First-principles data

BaWO4 (barium tungsten oxide) [P2_1/c], Ba self-interstitial by r2SCAN with HSE06 band edges (remark: further charges may be stable) => full width at half maximum of the emission band at room temperature for hole capture at charge +1 0.66 eV